First-principles data

We ran Ziman's formula (on r2SCAN's electron-phonon coupling, with PBEsol's spin-orbit correction) on Y4ThN5 (I4/m) and found that its temperature coefficient of the phonon-limited resistivity at 300 K (r2SCAN, with any spin-orbit correction) is 0.466 % per K. When LiOsGe4 (I4/mcm) is calculated with Ziman's formula (on r2SCAN's electron-phonon coupling, with PBEsol's spin-orbit correction), the temperature coefficient of the phonon-limited resistivity at 300 K (r2SCAN, with any spin-orbit correction) is 0.358 % per K. We ran Ziman's formula (on r2SCAN's electron-phonon coupling, with PBEsol's spin-orbit correction) on L12 TiIr3 (Pm-3m) and found that its temperature coefficient of the phonon-limited resistivity at 300 K (r2SCAN, with any spin-orbit correction) is 0.365 % per K. We ran Ziman's formula (on r2SCAN's electron-phonon coupling, with PBEsol's spin-orbit correction) on Ti3TlN (Cmcm) and found that its temperature coefficient of the phonon-limited resistivity at 300 K (r2SCAN, with any spin-orbit correction) is 0.396 % per K. We ran Ziman's formula (on r2SCAN's electron-phonon coupling, with PBEsol's spin-orbit correction) on HfZr2C2 (C2/m) (spin-orbit: if heavy) and found that its temperature coefficient of the phonon-limited resistivity at 300 K (r2SCAN, with any spin-orbit correction) is 0.451 % per K. When YThN2 (R-3m) is calculated with Ziman's formula (on r2SCAN's electron-phonon coupling, with PBEsol's spin-orbit correction), the temperature coefficient of the phonon-limited resistivity at 300 K (r2SCAN, with any spin-orbit correction) is 0.405 % per K. We ran Ziman's formula (on r2SCAN's electron-phonon coupling, with PBEsol's spin-orbit correction) on Hf3C2N (P-3m1) and found that its temperature coefficient of the phonon-limited resistivity at 300 K (r2SCAN, with any spin-orbit correction) is 0.480 % per K. We ran Ziman's formula (on r2SCAN's electron-phonon coupling, with PBEsol's spin-orbit correction) on white tin (Sn) and found that its temperature coefficient of the phonon-limited resistivity at 300 K (r2SCAN, with any spin-orbit correction) is 0.342 % per K.